Simulation summary

r2SCAN with independent particles and HSE06's gap, at long wavelengths gives Al2GeTe (I-42d) (gap: HSE06, wavelength: 589, thickness: 500) an independent-particle refractive index in the long-wavelength limit of 3.12 and a long-wavelength birefringence in the independent-particle approximation of 0.021.

r2SCAN+rVV10 with independent particles and r2SCAN+rVV10's gap, at long wavelengths gives CdZn2O3 (Imm2) (gap: own, wavelength: 1390, thickness: 500) an independent-particle refractive index in the long-wavelength limit of 2.42 and a long-wavelength birefringence in the independent-particle approximation of 0.037.